Computed values

tetragonal Ir4YCsGe2Si2 in #123 was studied in r²SCAN, where its weighted surface energy γ̄ (Wulff shape) equals 0.71 J/m2, its dominant facet family's share of the equilibrium crystal shape (ECS) area equals 62 %, its equilibrium crystal shape (ECS) flatness equals 3.77, its degree of elongation of the equilibrium particle shape equals 1, its Wulff shape sphericity Ψ equals 0.71 and its 5 nm particle formation energy equals -0.621 eV/atom.
trigonal K-La-Eu compound KLa3Eu2 in #164 was studied in r²SCAN+rVV10, where its weighted surface energy γ̄ (Wulff shape) equals 0.43 J/m2, its dominant facet family's share of the equilibrium crystal shape (ECS) area equals 51 %, its equilibrium crystal shape (ECS) flatness equals 2.13, its degree of elongation of the equilibrium particle shape equals 1, its Wulff shape sphericity Ψ equals 0.82 and its 5 nm particle formation energy equals 0.225 eV/atom.
NaGdRu3Si2As in P4/nmm was studied in r²SCAN, where its weighted surface energy γ̄ (Wulff shape) equals 0.64 J/m2, its dominant facet family's share of the equilibrium crystal shape (ECS) area equals 75 %, its equilibrium crystal shape (ECS) flatness equals 6.07, its degree of elongation of the equilibrium particle shape equals 1, its Wulff shape sphericity Ψ equals 0.57 and its 5 nm particle formation energy equals -0.623 eV/atom.
orthorhombic Zr2KSe3S in #63 was studied in r²SCAN+rVV10 (remark: with most of the surface rearranged), where its weighted surface energy γ̄ (Wulff shape) equals 0.42 J/m2, its dominant facet family's share of the equilibrium crystal shape (ECS) area equals 30 %, its equilibrium crystal shape (ECS) flatness equals 1.39, its degree of elongation of the equilibrium particle shape equals 1.2, its Wulff shape sphericity Ψ equals 0.90 and its 5 nm particle formation energy equals -1.499 eV/atom.
cubic thorium palladium germanide (Th3Pd20Ge6) in #225 was studied in r²SCAN, where its weighted surface energy γ̄ (Wulff shape) equals 1.16 J/m2, its equilibrium crystal shape (ECS) flatness equals 1, its degree of elongation of the equilibrium particle shape equals 1, its Wulff shape sphericity Ψ equals 0.90 and its 5 nm particle formation energy equals -0.528 eV/atom.
Within r²SCAN, tetragonal Pt-Sn-Bi compound Pt6SnBi in #99 is found to have a weighted surface energy γ̄ (Wulff shape) of 0.44 J/m2, a dominant facet family's share of the equilibrium crystal shape (ECS) area of 77 %, an equilibrium crystal shape (ECS) flatness of 6.39, a degree of elongation of the equilibrium particle shape of 1, a Wulff shape sphericity Ψ of 0.55 and a 5 nm particle formation energy of -0.098 eV/atom.
cubic YSGG in #230 was studied in PBEsol, where its weighted surface energy γ̄ (Wulff shape) equals 1.49 J/m2, its equilibrium crystal shape (ECS) flatness equals 1, its degree of elongation of the equilibrium particle shape equals 1, its Wulff shape sphericity Ψ equals 0.95 and its 5 nm particle formation energy equals -2.916 eV/atom.
trigonal lithium gallium carbide (Li7Ga3C18) in #156 was studied in r²SCAN+rVV10, where its weighted surface energy γ̄ (Wulff shape) equals 0.53 J/m2, its dominant facet family's share of the equilibrium crystal shape (ECS) area equals 85 %, its equilibrium crystal shape (ECS) flatness equals 10.03, its degree of elongation of the equilibrium particle shape equals 1 and its Wulff shape sphericity Ψ equals 0.43.
hexagonal Mo35CsSb14P28 in #174 was studied in r²SCAN+rVV10, where its weighted surface energy γ̄ (Wulff shape) equals 0.38 J/m2, its dominant facet family's share of the equilibrium crystal shape (ECS) area equals 85 %, its equilibrium crystal shape (ECS) flatness equals 10.53, its degree of elongation of the equilibrium particle shape equals 1 and its Wulff shape sphericity Ψ equals 0.43.
trigonal zirconium oxide (Zr2O) in #162 was studied in r²SCAN, where its weighted surface energy γ̄ (Wulff shape) equals 1.78 J/m2, its dominant facet family's share of the equilibrium crystal shape (ECS) area equals 41 %, its equilibrium crystal shape (ECS) flatness equals 1.04, its degree of elongation of the equilibrium particle shape equals 1, its Wulff shape sphericity Ψ equals 0.94 and its 5 nm particle formation energy equals -1.761 eV/atom.
Sc8HfB12N2F in P-3m1 was studied in PBEsol, where its weighted surface energy γ̄ (Wulff shape) equals 0.66 J/m2, its dominant facet family's share of the equilibrium crystal shape (ECS) area equals 84 %, its equilibrium crystal shape (ECS) flatness equals 10.80 and its degree of elongation of the equilibrium particle shape equals 1.
orthorhombic yttrium tin silicide (YSnSi) in #63 was studied in r²SCAN (remark: with most of the surface rearranged), where its weighted surface energy γ̄ (Wulff shape) equals 0.80 J/m2, its dominant facet family's share of the equilibrium crystal shape (ECS) area equals 32 %, its equilibrium crystal shape (ECS) flatness equals 1.02, its degree of elongation of the equilibrium particle shape equals 1.26, its Wulff shape sphericity Ψ equals 0.93 and its 5 nm particle formation energy equals -0.452 eV/atom.